DFT results

[r2SCAN+rVV10 shifted to the HSE06 gap] ScTeCl (Pmmn): n (E ∥ a, λ = 589 nm) = 3.08, refractive index nb at 589 nm = 3.28, index of refraction along c at a wavelength of 589 nm = 2.57
[r2SCAN+U shifted to the HSE06 gap] Ba4Y2Fe2O11 (Pmc2_1): n (E ∥ a, λ = 589 nm) = 2.38, refractive index nb at 589 nm = 2.23, index of refraction along c at a wavelength of 589 nm = 2.37
[r2SCAN shifted to the HSE06 gap] Zn2GeSiAs4 (I-42m): ordinary index no at 589 nm (E ⊥ c) = 3.31, index of refraction along c at a wavelength of 589 nm = 3.89
[r2SCAN+U+rVV10 shifted to the HSE06 gap] MgMnI4 (R-3m): ordinary index no at 589 nm (E ⊥ c) = 2.18, index of refraction along c at a wavelength of 589 nm = 2.13
[r2SCAN+rVV10 shifted to the HSE06 gap] Ra2HOAt (C2/m): real part of the refractive index at 589 nm with the electric field 17° off the a axis = 2.05, refractive index (589 nm, 46° from c) = 2.08, refractive index nb at 589 nm = 2.09
[r2SCAN+rVV10 shifted to the HSE06 gap] RbLaZnSe3 (Cmcm): n (E ∥ a, λ = 589 nm) = 2.46, refractive index nb at 589 nm = 2.31, index of refraction along c at a wavelength of 589 nm = 2.47
[r2SCAN+rVV10 shifted to the HSE06 gap] Cs2NaBP2 (C2/m): refractive index nb at 589 nm = 2.14, refractive index (589 nm, 47° from c) = 2.62, real part of the refractive index at 589 nm with the electric field 19° off the a axis = 2.68
[r2SCAN+U shifted to the HSE06 gap] BaFe2CmO5 (P4/mmm): ordinary index no at 589 nm (E ⊥ c) = 2.47, index of refraction along c at a wavelength of 589 nm = 0.77